We ran HSE06-D3(BJ)//r2SCAN+rVV10 on the reaction O-[C3H9Si]* + ZrCp(NMe2)3 → O-Zr(C5H5)(NMe2)2* + [C3H9Si]NMe2 (ZrCp(NMe2)3 = (cyclopentadienyl)tris(dimethylamido)zirconium) at a full inhibitor layer of (dimethylamino)trimethylsilane (bound by SiMe3(NMe2) + H* → SiC3H9* + C2H7N; 2.5 per nm²) on amorphous HfO2 surface with an OH density of 6.7 nm⁻² (1.19 nm² cell) (remark: not checked against measurements; a higher saddle may lie on the way; from a constrained structure, not a true saddle; one patch of a glass that a learned potential made) and found that its transition-state energy (relative to the separated reactants) is 2.09 eV and its activation barrier (from the adsorbed state) is 2.98 eV.

We ran transition-state theory on r2SCAN+rVV10 on the reaction Mo(cht)(CO)2* + H2 → MoH(CO)2(cht·H)* (with further changes of bonds) on amorphous Ta2O5 with 4.7 OH/nm² after Mo(cht)(CO)3 → Mo(cht)(CO)2* + CO (1.27 nm² cell, gas at 10 Pa) (remark: not checked against measurements; a higher saddle may lie on the way; one patch of a glass that a learned potential made; other bonds change too; the slab has a lower form) and found that its log10 of the prefactor of the reaction from the adsorbed state in s⁻¹ (250 °C) is 11.4 and its log10 of the rate constant of the reaction from the adsorbed state in s⁻¹ (250 °C) is -3.9.

When the reaction [C4H9S]* + Hf(NMe2)4 → NMe2* + [C4H9S]Hf(NMe2)3 (Hf(NMe2)4 = tetrakis(dimethylamido)hafnium) at a full inhibitor layer of butanethiol (bound by BuSH → C4H9S* + ½ H2; 6.5 per nm²) on clean (110) surface of NiAl (0.92 nm² cell, gas at 10 Pa) is calculated with transition-state theory on rev-vdW-DF2//r2SCAN+rVV10 (remark: not checked against measurements; a by-product's leaving isn't counted; a higher saddle may lie on the way; a surface atom is drawn up, over an unknown barrier; an inhibitor lifts off the surface, over an unknown barrier; crowded by its periodic images; from a constrained structure, not a true saddle; includes a rearrangement of the surface; the products lie above the transition state; the separated products may be too high; the top may be a constrained point on the way into the layer; with estimated vibrations), the log10 of the net rate per site in s⁻¹, ignoring competing reactions (150 °C) is -26.9, the log10 of the net rate per site in s⁻¹, ignoring competing reactions (250 °C) is -22.0 and the log10 of the net rate per site in s⁻¹, ignoring competing reactions (350 °C) is -19.5.

We ran rev-vdW-DF2//r2SCAN+rVV10 on bis(ethylbenzene)molybdenum adsorbed on TiN(111) capped by 1 ML O in the next-layer N positions, with one in three O bearing H (1.62 nm² cell) (remark: not checked against measurements) and found that its molecular adsorption energy (negative if bound) is -1.19 eV.

When bis(cyclopentadienyl)ruthenium adsorbed on hydroxylated wz-ZnO(0001) slab with a bridging OH surface density of 5.6 nm⁻² (1.08 nm² cell) is calculated with transition-state theory on optB88-vdW//r2SCAN+rVV10 (remark: not checked against measurements; the polar slab has an unscreened field), the Arrhenius activation energy of molecular desorption (250 °C) is 0.69 eV, the log10 of the rate constant of molecular desorption in s⁻¹ (150 °C) is 7.9, the log10 of the rate constant of molecular desorption in s⁻¹ (250 °C) is 9.5, the log10 of the rate constant of molecular desorption in s⁻¹ (350 °C) is 10.5 and the log10 of the rate constant of molecular desorption in s⁻¹ (450 °C) is 11.3.

When the reaction O-[C6H11]* + HfCl4 → O-HfCl3* + [C6H11]Cl at a full inhibitor layer of 3-hexyne (bound by hexyne + H* → C6H11*; 2.7 per nm²), less one molecule per cell, on amorphous WO3 with 4.1 OH per nm² (a model of tungsten's native oxide) (1.46 nm² cell) is calculated with r2SCAN+rVV10 (remark: not checked against measurements; one patch of a glass that a learned potential made; other bonds change too), the reaction energy (from the separated reactants to the adsorbed products) is -0.92 eV and the reaction energy (from the separated reactants to the separated products) is -0.33 eV.

We ran rev-vdW-DF2//r2SCAN+rVV10 on the reaction Ru(EtCp)2 → C14H17Ru* + H* (by C-H scission; Ru(EtCp)2 = bis(ethylcyclopentadienyl)ruthenium) at a full inhibitor layer of octylphosphonic acid (bound by OctPO3H2 → PC8H18O3* + ½ H2; 5.4 per nm²), less one molecule per cell, on Cu(111) (clean surface) (1.48 nm² cell) (remark: not checked against measurements; from a constrained structure, not a true saddle; the inhibitors move aside, over an unknown barrier; the reference layer relaxed to a lower form) and found that its transition-state energy (relative to the separated reactants) is 3.49 eV, its activation barrier (from the adsorbed state) is 3.92 eV and its shift of the transition-state energy by the inhibitor (inhibited less uninhibited surface, each at its best site) is 3.15 eV.

When the reaction HfCp(NMe2)3 → Hf(C5H5)(NMe2)2* + NMe2* (HfCp(NMe2)3 = (cyclopentadienyl)tris(dimethylamido)hafnium) on clean (100) surface of TiC (1.21 nm² cell, gas at 10 Pa) is calculated with transition-state theory on optB88-vdW//r2SCAN+rVV10 (remark: r2SCAN+rVV10 missed its lab check on sticking probabilities; a higher saddle may lie on the way; crowded by its periodic images; the product can fall back, so it assumes a further step that takes 1 s; the saddle covers only part of the step; the saddle may be that of another motion), the log10 of the net rate per site in s⁻¹, ignoring competing reactions (150 °C) is 0.3, the log10 of the net rate per site in s⁻¹, ignoring competing reactions (250 °C) is -3.6, the log10 of the net rate per site in s⁻¹, ignoring competing reactions (350 °C) is -6.2 and the log10 of the net rate per site in s⁻¹, ignoring competing reactions (450 °C) is -8.0.

We ran transition-state theory on rev-vdW-DF2//r2SCAN+rVV10 on the reaction Si-H* + MoOCl4 → Si-Cl* + MoHOCl3 on silicon (100)-(2×1) surface in which every dimer carries one NH2 group and one hydrogen atom (NH2 always on the same side of the row) (1.18 nm² cell, gas at 10 Pa) (remark: this method missed its lab check on sticking probabilities; an electron probably moves on adsorption; with estimated vibrations) and found that its log10 of the net rate per site in s⁻¹, ignoring competing reactions (150 °C) is 3.4, its log10 of the net rate per site in s⁻¹, ignoring competing reactions (250 °C) is 3.8, its log10 of the net rate per site in s⁻¹, ignoring competing reactions (350 °C) is 3.3 and its log10 of the net rate per site in s⁻¹, ignoring competing reactions (450 °C) is 2.9.

When (cyclopentadienyl)indium adsorbed on a full inhibitor layer of (dimethylamino)trimethylsilane (bound by SiMe3(NMe2) → SiC5H14N* + ½ H2; 2.0 per nm²) on Mo(110) (clean surface) (1.54 nm² cell, gas at 10 Pa) is calculated with transition-state theory on optB88-vdW//r2SCAN+rVV10 (remark: not checked against measurements; it binds more strongly between the inhibitors; rates may be too high at low temperature; with estimated vibrations), the log10 of the equilibrium fractional coverage by the intact molecule, ignoring reactions (250 °C) is -8.0.

We ran RPBE//r2SCAN+rVV10 on the reaction Cu(dmap)2 → C10H23CuN2O2* + H* (by C-H scission; Cu(dmap)2 = bis(1-dimethylamino-2-propoxo)copper) on Ru(0001) (clean surface) (1.57 nm² cell) (remark: r2SCAN+rVV10 missed its lab check on barriers; other bonds change too; the adsorbed molecule has a nearly broken bond) and found that its activation barrier (from the adsorbed state) is 0.92 eV.

When the reaction O-[C3H9Si]* + HfCl4 → O-HfCl3* + [C3H9Si]Cl at a full inhibitor layer of (dimethylamino)trimethylsilane (bound by SiMe3(NMe2) + H* → SiC3H9* + C2H7N; 3.0 per nm²) on hydroxylated monoclinic ZrO2(-111), with 4.5 bridging OH per nm² (1.33 nm² cell, gas at 10 Pa) is calculated with transition-state theory on optB88-vdW//r2SCAN+rVV10 (remark: not checked against measurements; from a constrained structure, not a true saddle; the top may be a constrained point on the way into the layer; with estimated vibrations), the Arrhenius activation energy of the reaction from the adsorbed state (250 °C) is 0.94 eV, the log10 of the rate constant of the reaction from the adsorbed state in s⁻¹ (250 °C) is 1.5 and the log10 of the reaction probability per collision (250 °C) is -11.6.